amorphous InGaZnO4 with a low mass density of 5.24 g cm⁻³, Ga atom (bonded to 5 O; 3.67 Å from the defect) at interstitial H (charge -1; as a hydroxyl; nearest metals In at 2.6 Å, Zn at 2.6 Å, Ga at 3.0 Å, Ga at 3.0 Å and Ga at 3.1 Å) / HSE06 on r2SCAN geometries (remark: such values missed their lab check; a learned potential made the glass; metals trap two of the electrons, and in HSE06 such forms are almost never as stable as charge +1) / C_Q (e²qQ/h) of ⁷¹Ga: 19.1 MHz
am-Ga2O3, Ga atom (bonded to 5 O; 3.46 Å from the defect) at interstitial H (charge -1; as H on metal; nearest metals Ga at 1.5 Å, Ga at 1.9 Å, Ga at 2.9 Å, Ga at 3.2 Å and Ga at 3.3 Å) / HSE06 on r2SCAN geometries (remark: such values missed their lab check; a learned potential made the glass; usually not the lowest form at this charge) / C_Q (e²qQ/h) of ⁷¹Ga: -20.9 MHz
amorphous oxide with a metal composition of In:Ga:Zn = 5:1:3, Ga atom (bonded to 4 O at 1.83 to 1.87 Å), defect-free, melt-quenched sample 1 / DFT-r2SCAN (remark: such values missed their lab check; a learned potential made the glass) / C_Q (e²qQ/h) of ⁷¹Ga: 17.0 MHz / EFG tensor asymmetry: 0.20
amorphous InGaO_x (In/Ga = 1/1), Ga atom (bonded to 4 O at 1.84 to 1.89 Å) (the higher in coupling of 2 such), defect-free, melt-quenched sample 4 / LAK on r2SCAN geometries (remark: such values missed their lab check; a learned potential made the glass) / C_Q (e²qQ/h) of ⁷¹Ga: 14.3 MHz
amorphous oxide with a metal composition of In:Ga:Zn = 2:1:1, Ga atom (bonded to 4 O; 3.45 Å from the defect) at an O vacancy (charge 0; the missing O was bonded to 2 In and 2 Zn; nearest metals In at 1.3 Å, In at 1.8 Å, Zn at 2.3 Å, Zn at 2.7 Å and Ga at 3.5 Å) / DFT-r2SCAN (remark: such values missed their lab check; a learned potential made the glass; includes a lasting rearrangement of the glass) / C_Q (e²qQ/h) of ⁷¹Ga: -29.7 MHz / EFG tensor asymmetry: 0.36
amorphous oxide with a metal composition of In:Ga:Zn = 1:4:1, Ga atom (bonded to 5 O; 3.71 Å from the defect) at an O vacancy holding one H (charge +1; as H on metal; the missing O was bonded to 1 In and 2 Ga; nearest metals Ga at 1.9 Å, In at 2.5 Å, Ga at 2.9 Å, Ga at 2.9 Å and Ga at 3.3 Å) / HSE06 on r2SCAN geometries (remark: such values missed their lab check; a learned potential made the glass; the sign means little, as η is near 1) / C_Q (e²qQ/h) of ⁷¹Ga: 14.0 MHz
amorphous Ga-Zn oxide (Ga:Zn = 5:1), Ga atom (bonded to 5 O; to 4 O without the defect; 2.30 Å from the defect) at interstitial H (charge -1; as a hydroxyl; nearest metals Ga at 2.3 Å, Ga at 2.4 Å, Ga at 2.4 Å, Ga at 2.9 Å and Ga at 3.0 Å) / LAK on r2SCAN geometries (remark: such values missed their lab check; a learned potential made the glass; metals trap two of the electrons, and in HSE06 such forms are almost never as stable as charge +1) / C_Q (e²qQ/h) of ⁷¹Ga: 12.5 MHz